r2SCAN meta-GGA gives ordered Ba0.5Ca2.5GaO (#139) a D_calc of 3.631 g/cc, an average nearest-neighbor distance ⟨dNN⟩ of 2.618 Å, a lattice parameter along the a axis of 6.735 Å, a lattice parameter c of 10.27 Å, a mean Ca–neighbor distance (2 nearest neighbors) of 2.393 Å and a mean Ba–neighbor distance (2 nearest neighbors) of 2.708 Å.
r2SCAN meta-GGA gives ZnAg5 (#187) a D_calc of 9.951 g/cc, an average nearest-neighbor distance ⟨dNN⟩ of 2.818 Å, a lattice parameter along the a axis of 2.893 Å, a lattice parameter c of 13.92 Å and an average of the 12 shortest interatomic distances from the Ag site of 2.888 Å.
r2SCAN meta-GGA predicts that CuCo2Ti2 (#71) has a D_calc of 7.025 g/cc, an average nearest-neighbor distance ⟨dNN⟩ of 2.310 Å, a lattice parameter along the a axis of 3.961 Å, a cell parameter along the b axis of 4.913 Å, a lattice parameter c of 6.732 Å and an average of the 4 shortest interatomic distances from the Cu site of 2.402 Å.
r2SCAN meta-GGA gives tetragonal BaO2 (#139) (-3% strain applied along the [100] axis) a D_calc of 5.722 g/cc, an average nearest-neighbor distance ⟨dNN⟩ of 1.893 Å, a shortest O nearest-neighbour distance of 1.492 Å, a largest O–ligand distance in the first coordination shell of 1.492 Å and an average transverse strain of 0.905 %. Experiment gives unstrained BaO2 (tetragonal, I4/mmm) a density of 5.43 g/cm³.
r2SCAN meta-GGA gives Mo2TaSiC4 (#156) a D_calc of 7.595 g/cc, an average nearest-neighbor distance ⟨dNN⟩ of 1.978 Å, a lattice parameter along the a axis of 3.422 Å, a lattice parameter c of 9.678 Å and an average of the 4 shortest interatomic distances from the Ta site of 2.084 Å.
r2SCAN meta-GGA predicts that Pd3Al (Pm-3m) has a D_calc of 9.908 g/cc, an average nearest-neighbor distance ⟨dNN⟩ of 2.738 Å, a lattice parameter along the a axis of 3.872 Å and an average of the 12 shortest interatomic distances from the Al site of 2.738 Å.
r2SCAN+D3(BJ) predicts that V2HfS6 (#162) has a D_calc of 4.584 g/cc, an average nearest-neighbor distance ⟨dNN⟩ of 2.398 Å, a lattice parameter along the a axis of 5.866 Å, a lattice parameter c of 5.747 Å and an average of the 6 shortest interatomic distances from the V site of 2.386 Å.
r2SCAN meta-GGA predicts that Ga2InBP4 (#6) has a D_calc of 4.200 g/cc, an average nearest-neighbor distance ⟨dNN⟩ of 2.203 Å, a lattice parameter along the a axis of 6.572 Å, a cell parameter along the b axis of 3.760 Å, a lattice parameter c of 6.643 Å and a β (conventional cell) of 110.5 °.
r2SCAN+D3(BJ) gives Zr3Te5Se (#146) a D_calc of 6.074 g/cc, an average nearest-neighbor distance ⟨dNN⟩ of 2.804 Å, a lattice parameter along the a axis of 6.839 Å, a lattice parameter c of 20.06 Å and an average of the 6 shortest interatomic distances from the Zr site of 2.867 Å.
r2SCAN meta-GGA gives ordered CdMnSe0.5Te1.5 (#156) (remark: not the ground state) a D_calc of 5.176 g/cc, an average nearest-neighbor distance ⟨dNN⟩ of 2.721 Å, a lattice parameter along the a axis of 4.490 Å, a lattice parameter c of 14.63 Å and an average of the 4 shortest interatomic distances from the Mn site of 2.713 Å.
r2SCAN meta-GGA predicts that PbGe4 (#160) has a D_calc of 6.271 g/cc, an average nearest-neighbor distance ⟨dNN⟩ of 2.531 Å, a lattice parameter along the a axis of 4.190 Å, a lattice parameter c of 52.02 Å and an average of the 4 shortest interatomic distances from the Pb site of 2.675 Å.
GGA-PBEsol gives Nb2CSi (#31) a D_calc of 6.737 g/cc, an average nearest-neighbor distance ⟨dNN⟩ of 2.262 Å, a lattice parameter along the a axis of 3.044 Å, a cell parameter along the b axis of 6.847 Å, a lattice parameter c of 5.344 Å and a mean radius of the first coordination shell around the niobium site of 2.352 Å.
r2SCAN+rVV10 gives GeTiO3 (#11) a D_calc of 4.218 g/cc, an average nearest-neighbor distance ⟨dNN⟩ of 1.831 Å, a lattice parameter along the a axis of 6.160 Å, a cell parameter along the b axis of 3.491 Å, a lattice parameter c of 6.831 Å and a β (conventional cell) of 115.4 °.
r2SCAN meta-GGA predicts that AgPt2Ta (#123) has a D_calc of 17.25 g/cc, an average nearest-neighbor distance ⟨dNN⟩ of 2.766 Å, a lattice parameter along the a axis of 3.398 Å, a lattice parameter c of 5.662 Å and an average of the 10 shortest interatomic distances from the Ta site of 2.779 Å.
r2SCAN meta-GGA gives LuYLiF7 (#38) a D_calc of 4.082 g/cc, an average nearest-neighbor distance ⟨dNN⟩ of 2.120 Å, a lattice parameter along the a axis of 4.250 Å, a cell parameter along the b axis of 6.890 Å, a lattice parameter c of 11.22 Å and an average of the 10 shortest interatomic distances from the Li site of 2.949 Å.
r2SCAN meta-GGA gives GaBa3O5 (#140) a D_calc of 6.030 g/cc, an average nearest-neighbor distance ⟨dNN⟩ of 2.233 Å, a lattice parameter along the a axis of 7.224 Å, a lattice parameter c of 11.85 Å and a mean Ga–neighbor distance (4 nearest neighbors) of 1.847 Å.